Simulation summary

| Compound | System | Functional | Remark | Result |
|---|---|---|---|---|
| extra O atom at an interstitial site near the amorphous Al$_{2}$O$_{3}$/amorphous SiO$_{2}$ interface | host: amorphous Al$_{2}$O$_{3}$, depth from interface 1: 2.6 Å, coordination at charge +1: 1 Al + 1 Si, at charge -2: 1 Al + 1 Si | DFT-HSE06 | one site in one model; the defect moves or rebonds away from this site; this method missed its lab check | isotropic O-17 hyperfine coupling of the atom with the most spin (charge state +1) -49.1 MHz |
| interstitial H near the interface of amorphous HfO2 on amorphous In2O3 | 3.2 Å into the amorphous In2O3 from interface 1, bonded to 1 O at charge +1, bonded to 1 In at charge -1 | DFT-HSE06 | one site in one model; this method missed its lab check | isotropic O-17 hyperfine coupling of the atom with the most spin (charge state 0) -66.3 MHz |